Calculated properties

Within r2SCAN meta-GGA, F_i at the 30° C-core Shockley partial in SiC (F-43m) (Burgers vector 1/6⟨112⟩, line along ⟨110⟩, glide plane (111), core structure: glide set, with its core atoms paired along the line, one defect per 12.3 Å of line) (remark: this method missed its lab check in Si) is found to have a defect–dislocation interaction energy, attraction counted as positive, Fermi energy 0.49 eV above the valence band edge of 3.68 eV and a defect–dislocation interaction energy, attraction counted as positive, Fermi energy 1.72 eV above the valence band edge of 4.05 eV.